{"compound": "wurtzite GaN", "space_group": "P63mc", "system": "Mn on Ga's site next to Zn on Ga's site, in its lowest form at each charge", "method": "HSE", "remark": "not checked against measurements", "change in formation energy at a hydrostatic volume change of -1.5% (charge +1, Fermi level at the valence band top) [meV]": 2, "change in formation energy at a hydrostatic volume change of +1.5% (charge +1, Fermi level at the valence band top) [meV]": -5, "change in formation energy at -2% biaxial strain in the (001) plane (charge +1, Fermi level at the valence band top) [meV]": 52, "change in formation energy at +2% biaxial strain in the (001) plane (charge +1, Fermi level at the valence band top) [meV]": 38, "change in formation energy at -1% strain under uniaxial stress along [100] in the most favourable orientation (charge +1, Fermi level at the valence band top) [meV]": 47, "change in formation energy at +1% strain under uniaxial stress along [100] in the most favourable orientation (charge +1, Fermi level at the valence band top) [meV]": 21}
{"compound": "C₂H₄ on an unsupported h-BN monolayer", "system": "adsorbed as the whole molecule, 0.74 per square nanometre", "method": "ωB97M-V//r2SCAN+rVV10", "remark": "not checked against measurements", "adsorption energy (negative if bound) [eV]": -0.22}
{"compound": "tungsten substituted for nickel at the Σ11 (113)[11̄0] symmetrical tilt grain boundary in fluorite-structured NiSi₂", "system": "areal solute density 1/0.72 nm⁻²", "method": "GGA-PBEsol", "remark": "not checked against measurements; the cut leaves faces that lie above the crystal's plain ones", "Rice-Wang change in the work of separation per solute atom (negative if embrittling) (solute at its most stable site on either fracture surface) [eV]": 0.74}
{"compound": "cubic diindium trioxide", "system": "defect pair of hydrogen in an interstitial position and a molybdenum atom occupying an indium lattice site, on In bonded to 6 O at 2.19 Å on average, magnetization 1 μB per cell at charge +3 and 2 μB per cell at charge +2", "method": "r²SCAN", "remark": "the pair isn't bound at some charges; such energies were too low in their lab check", "vertical photoionization energy (electron release from charge +2) [eV]": 1.17}
{"compound": "zinc-blende CdTe", "space_group": "F-43m", "system": "Pd on Cd's site, net spin 2 μB at charge 0 and 1 μB at charge -1", "method": "DD-r2SCAN", "remark": "the carrier changes its orbital on the way; from an extrapolated curve; such barriers missed their lab check, and real ones can be far lower", "classical capture barrier from the configuration-coordinate curves (electron capture at charge 0) [eV]": 0.56, "classical capture barrier from the configuration-coordinate curves (hole capture at charge -1) [eV]": 0.92}
{"compound": "in-plane diffusion of the O interstitial within the (113) twin boundary in C54 TiSi₂", "system": "axes labelled shortest to longest as a, b, c", "method": "RPBE", "remark": "not checked against measurements", "migration barrier (along [1-10]) [eV]": 1.62, "migration barrier (in the plane, perpendicular to [1-10]) [eV]": 1.62, "migration barrier in the easiest direction minus the bulk's [eV]": 1.27, "migration barrier in the easiest direction minus the bulk's, plus the segregation energy [eV]": -0.69}
{"compound": "bare Ru(0001)", "system": "C atom (bonded to N and 3 C; one of 2 alike) of intact adsorbed SiH2(NHtBu)2, coverage 0.63 per nm²", "method": "PBEsol ΔSCF on r2SCAN+rVV10 geometries", "remark": "its lab check passed, but had no case like this; at best metastable, as a reacted form is lower", "core-level C 1s binding energy (from the Fermi level, calibrated to one measured line) [eV]": 285.79}
{"compound": "Sn at the Σ13 (431)[-111] symmetric tilt grain boundary in bcc Mo", "system": "0.99 solute atoms per nm²", "method": "r²SCAN", "remark": "this method missed its lab check", "segregation energy from its most stable site in bulk Mo (negative if bound) (most stable site) [eV]": -0.74}
{"compound": "gas-phase dissociative electron attachment e⁻ + Te(tBu)Cl → Te(tBu) + Cl⁻", "method": "PBE0-D3(BJ)//ωB97X-D3(BJ)", "remark": "not checked against measurements", "thermochemical threshold energy at 0 K [eV]": -0.76}
{"compound": "silicon carbodiimide nitride (Si₂CN₄)", "space_group": "Aea2, No. 41", "system": "phosphorus in an interstitial position", "method": "r2SCAN with HSE06 band edges", "remark": "a lower state may be missing", "zero phonon line (electron capture at charge 0) [eV]": 2.98, "relaxation energy (electron capture at charge 0) [eV]": 1.89, "mean phonon energy (electron capture at charge 0) [meV]": 61, "classical barrier to nonradiative capture (electron capture at charge 0) [eV]": 0.16, "emission width at 300 K (electron capture at charge 0) [eV]": 0.88}
{"compound": "tetragonal (P42/nmc) Hf0.5Zr0.5O2 with Ba on 3.12% of the cation sites and compensating vacancies on 1.56% of the O sites", "system": "clamped to the polar phase's (001) plane at +1% biaxial strain, in its own lowest orientation, one quasi-random Zr16Hf15BaO63 cell", "method": "r2SCAN+rVV10", "remark": "the tetragonal cell is distorted, and is tetragonal only on average", "mean Bader charge of Hf [e]": 2.73}
{"compound": "baddeleyite-type hafnium(IV) oxide", "system": "defect pair of a tungsten atom occupying a hafnium lattice site and a lanthanum atom occupying a hafnium lattice site, charge -2, spin 3/2, about C1 symmetry, nucleus: Hf with 7 O at 2.06 to 2.19 Å, 3.2 Å from the atom with the most spin", "method": "r2SCAN on HSE06 geometries", "remark": "hardly checked against measurements for such a metal; the isotropic part lacks core polarization", "isotropic ¹⁷⁷Hf hyperfine coupling a [MHz]": 7.26, "axial ¹⁷⁷Hf hyperfine coupling b (A∥ = a + 2b) [MHz]": -0.13}